compound, method, remark, activation energy for migration of the Ru–vacancy pair on Rh sites along [310] [eV], activation energy for migration of the Ru–vacancy pair on Rh sites along [-130] [eV]
grain-boundary diffusion of Ru in the fcc Rh Σ5 (001) twist boundary, r²SCAN, this method missed its lab check, 0.97, 0.78